At the r2SCAN+rVV10 and r2SCAN level, uranyl difluoride (UO2F2) (#166) shows a hole Fröhlich parameter αh of 7.17 and a mean energy of the longitudinal polar phonons of 52 meV.
According to r2SCAN+rVV10, gallium(II) chloride (GaCl2) (#52) has a root-mean-square displacement of Ga along one axis at 298 K of 0.196 Å and a root-mean-square displacement of Cl along one axis at 298 K of 0.187 Å.
At the r2SCAN+rVV10 level, BaBi2Ca2 (#164) shows an ω_max of 204 cm^-1, a maximum longitudinal phonon frequency at the Gamma point of 180 cm^-1, a mean vibrational frequency of 104 cm^-1, a TD derived from the average phonon frequency of 200 K, a widest phononic band gap of 30 cm^-1 and an energy of zero-point lattice vibrations of 19.4 meV/atom.
According to r2SCAN, Hf2NiS4 (#8) (at 600 K) has a cubic anharmonicity of the forces at classical thermal amplitudes as a percentage of the harmonic term of 24, a percentage of the inverse lifetime of heat-carrying phonons due to four-phonon collisions of 8 and a coherence contribution to lattice thermal conductivity in percent of 3.
According to HSE06 with spin–orbit coupling, hole-type charge carriers in O26Si4Sr3Ta6 (#189) (remark: The holes are so heavy that they may hop rather than move in bands, which the calculation assumes) has a Seebeck coefficient (1e+18 cm⁻³ doping, 900 K) of 834 μV/K, a Seebeck coefficient (1e+19 cm⁻³ doping, 900 K) of 636 μV/K, a Seebeck coefficient (1e+20 cm⁻³ doping, 900 K) of 438 μV/K and a Seebeck coefficient (1e+21 cm⁻³ doping, 900 K) of 238 μV/K.
According to HSE06 with spin–orbit coupling, hole-type charge carriers in niobium(V) oxybromide (NbOBr3) (#113) has a Seebeck coefficient (1e+18 cm⁻³ doping, 300 K) of 679 μV/K, a Seebeck coefficient (1e+19 cm⁻³ doping, 300 K) of 481 μV/K, a Seebeck coefficient (1e+20 cm⁻³ doping, 300 K) of 284 μV/K and a Seebeck coefficient (1e+21 cm⁻³ doping, 300 K) of 102 μV/K.
At the HSE06 with spin–orbit coupling level, hole-type charge carriers in Ba5OSe4 (#79) shows a Seebeck coefficient (1e+18 cm⁻³ doping, 900 K) of 730 μV/K, a Seebeck coefficient (1e+19 cm⁻³ doping, 900 K) of 532 μV/K, a Seebeck coefficient (1e+20 cm⁻³ doping, 900 K) of 337 μV/K and a Seebeck coefficient (1e+21 cm⁻³ doping, 900 K) of 157 μV/K.
At the r2SCAN with spin–orbit coupling level, conduction electrons in AsBiOSr4 (#107) shows a largest ratio of power factor to scattering time at room temperature of 2.6 ×10¹⁰ W/(m K² s), a largest ratio of power factor to scattering time at 600 K of 9.8 ×10¹⁰ W/(m K² s) and a largest ratio of power factor to scattering time at 900 K of 20 ×10¹⁰ W/(m K² s).
At the r2SCAN level, langasite-type Ga5La3O14Zr shows a computed direct band gap of 4.57 eV.
According to r2SCAN, Y3InO6 (Cmc21) has a root-mean-square displacement of Y along one axis at 0 K of 0.035 Å, a root-mean-square displacement of In along one axis at 0 K of 0.036 Å and a root-mean-square displacement of O along one axis at 0 K of 0.056 Å.
According to r2SCAN, IrS2 (Pnma) (remark: without LO-TO splitting) has a top zone-centre optical mode of 478 cm^-1.
At the r2SCAN with spin–orbit coupling level, conduction electrons in AlNaSe2 (#140) shows a Seebeck coefficient (1e+18 cm⁻³ doping, 600 K) of -388 μV/K, a Seebeck coefficient (1e+19 cm⁻³ doping, 600 K) of -199 μV/K and a Seebeck coefficient (1e+20 cm⁻³ doping, 600 K) of -66 μV/K.